Calculated properties

Within HSE06-D3//r2SCAN+rVV10, AlMe2Cl adsorbed on bare monoclinic WO3(001) (coverage 0.92 per nm², intact) (remark: not checked against measurements; at best metastable, as a reacted form is lower in r2SCAN+rVV10) is found to have an adsorption energy referenced to half a gas-phase [AlMe2Cl]2 molecule of -0.87 eV.